{"formula": "GaInPSb", "sg": "Pmm2", "xc": "PW91", "remark": "doubtful: it includes the strain energy of another functional's geometry", "energy of formation [eV/atom]": -0.17}
{"formula": "indium antimonide InSb", "sg": "Pmmn", "experimental value": "InSb (F-43m): formation enthalpy = -7.44 kcal/mol (298 K)", "xc": "MACE-MPA-0 (machine-learned potential)", "energy of formation [eV/atom]": 0.01}
{"formula": "SiO2", "sg": "P6222", "experimental value": "SiO2 (low-quartz, P3121): formation enthalpy = -910.6 kJ/mol (298 K)", "xc": "PBE+D3", "remark": "doubtful: it includes the strain energy of another functional's geometry", "energy of formation [eV/atom]": -2.87}
{"formula": "Al4PAs3", "sg": "R3m", "xc": "PET-OMat-S+D3(BJ) (machine-learned potential)", "energy of formation [eV/atom]": -0.45}
{"formula": "ZnPtSe2", "sg": "P-3m1", "xc": "DFT (PBE)", "energy of formation [eV/atom]": -0.18}
{"formula": "CaMg2Bi2", "sg": "P-3m1", "xc": "DFT (r2SCAN)", "energy of formation [eV/atom]": -0.70}
{"formula": "Hf₃GeO₈", "sg": "P4/mmm", "xc": "DFT (r2SCAN)", "energy of formation [eV/atom]": -3.00}
{"formula": "Al₄In₃NAs₆", "sg": "R3m", "xc": "DFT (PBEsol)", "energy of formation [eV/atom]": -0.18}
{"formula": "Mn2Au5O6", "sg": "P-31m", "xc": "PBE+U", "energy of formation [eV/atom]": -0.82}
{"formula": "MoTiN2", "sg": "P4/mmm", "xc": "RPBE", "energy of formation [eV/atom]": -0.97}
{"formula": "yttrium scandium indium nitride YScInN₃", "sg": "P3m1", "xc": "AM05", "energy of formation [eV/atom]": -1.36}
{"formula": "ZrWO5", "sg": "I4mm", "xc": "DFT (PBE)", "remark": "doubtful", "energy of formation [eV/atom]": -2.57}
{"formula": "VSiC₂", "sg": "P3m1", "xc": "DFT (PBEsol)", "energy of formation [eV/atom]": 0.07}
{"formula": "hafnium zirconium molybdenum nitride HfZrMoN₃", "sg": "P3m1", "xc": "r2SCAN+SOC", "energy of formation [eV/atom]": -1.34}
{"formula": "barium zirconium titanium oxide Ba₂ZrTiO₆", "sg": "Fm-3m", "xc": "DFT (PBEsol)", "energy of formation [eV/atom]": -3.31}
{"formula": "PbAg₂AsI", "sg": "P3m1", "xc": "rev-vdW-DF2", "energy of formation [eV/atom]": -0.14}
{"formula": "copper tin oxide CuSnO₂", "sg": "P4/nmm", "xc": "PBE+D3(BJ)", "energy of formation [eV/atom]": -0.86}
{"formula": "barium strontium zirconium oxide BaSrZr₂O₆", "sg": "Amm2", "xc": "DFT (PBE)", "remark": "doubtful: it includes the strain energy of another functional's geometry", "energy of formation [eV/atom]": -3.27}
{"formula": "gallium telluride GaTe", "sg": "R3m", "experimental value": "GaTe (C2/m): formation enthalpy = -78 kJ/mol, or -0.40421 eV/atom (298 K, calorimetry)", "xc": "DFT (r2SCAN)", "remark": "doubtful: it includes the strain energy of another functional's geometry", "energy of formation [eV/atom]": -0.44}
{"formula": "lanthanum yttrium titanium oxide LaYTi₂O₆", "sg": "Pm", "xc": "SCAN", "remark": "doubtful: it includes the strain energy of another functional's geometry", "energy of formation [eV/atom]": -3.39}
{"formula": "Fe-Co-Ni compound Fe₃Co₂Ni", "sg": "P4/mmm", "xc": "DFT (r2SCAN)", "remark": "doubtful: it includes the strain energy of another functional's geometry", "energy of formation [eV/atom]": -0.09}
{"formula": "In₃As₂Sb", "sg": "I-4m2", "xc": "DFT (r2SCAN)", "energy of formation [eV/atom]": -0.32}
{"formula": "chromium telluride Cr₂Te₃", "sg": "R-3", "xc": "DFT (r2SCAN)", "remark": "doubtful: it includes the strain energy of another functional's geometry", "energy of formation [eV/atom]": -0.46}
{"formula": "Mn-Fe-Pt-Ni compound MnFePt₃Ni₃", "sg": "Pmm2", "xc": "PET-OMat-S (machine-learned potential)", "energy of formation [eV/atom]": -0.23}
{"formula": "lead silicide PbSi₉", "sg": "I-4m2", "xc": "DFT-LDA", "energy of formation [eV/atom]": 0.11}
{"formula": "barium hafnium zirconium oxide Ba₂HfZrO₆", "sg": "P4/mmm", "xc": "DFT (r2SCAN)", "energy of formation [eV/atom]": -3.63}
{"formula": "SnMnNSb", "sg": "P3m1", "xc": "DFT (r2SCAN)", "remark": "doubtful: it includes the strain energy of another functional's geometry", "energy of formation [eV/atom]": 0.19}
{"formula": "CdZnAsCl", "sg": "P-6m2", "xc": "DFT (PBE)", "remark": "doubtful: it includes the strain energy of another functional's geometry", "energy of formation [eV/atom]": -0.27}
{"formula": "PbFe₃SeO₈", "sg": "Fdd2", "xc": "PBE+U", "energy of formation [eV/atom]": -1.29}
{"formula": "TiHf₂P₂O", "sg": "I4/mmm", "xc": "SevenNet-0 (machine-learned potential)", "energy of formation [eV/atom]": -1.54}
{"formula": "Ga₇BAs₈", "sg": "Pm", "xc": "rev-vdW-DF2", "remark": "doubtful: it includes the strain energy of another functional's geometry", "energy of formation [eV/atom]": -0.20}
{"formula": "Cu₆CTe", "sg": "P-6m2", "xc": "PET-OMat-S (machine-learned potential)", "energy of formation [eV/atom]": 0.63}